| Formula | Space group | Case | Method | Density of states N(E) averaged over approximately E_F ± 0.4 eV [states/eV per atom] |
|---|---|---|---|---|
| Cs2AgPbCl6 | I4/mmm | neutral cesium monovacancy (V_{Cs}), periodic cell with 40 atoms | DFT (r2SCAN) | 0.162 |
| Sc4Pd2NiZn | R-3m | silver incorporated on the zinc sublattice (Ag_{Zn}), 1 of 4 replaced | HISS | 0.508 |